Crystal & Symmetry & Method & Result \\
\hline
AgBiNpS4 & Imma & r²SCAN+rVV10 & 5f orbital population per Np atom (occupied states) 3.9; centroid of the occupied Np 5f PDOS (E$_{VBM}$ = 0) -1.11 eV; 3p orbital population per S atom (occupied states) 4.6; centroid of the occupied S 3p PDOS (E$_{VBM}$ = 0) -2.76 eV \\
VWAsP & Pmn2$_1$, no. 31 & DFT (r2SCAN) & (ρλ)_max (worst transport axis) 42.8 ×10⁻¹⁶ Ω m² \\
SrCdInGa2 & I-4m2 & DFT (r2SCAN) & reflectivity at 450 nm 57 %; reflectivity at 550 nm 61 %; reflectivity at 633 nm 57 %; reflectivity at 650 nm 56 % \\
ZnCN$_3$H$_6$I$_3$ & P1, no. 1 & r²SCAN+rVV10 & shear modulus 4.8 GPa; tensile modulus 12.9 GPa; negative ratio of transverse to axial strain 0.33; crystallographic density D$_x$ 3.38 g/cm^3; bulk modulus B 11.9 GPa; universal anisotropy index A^U 1.8 \\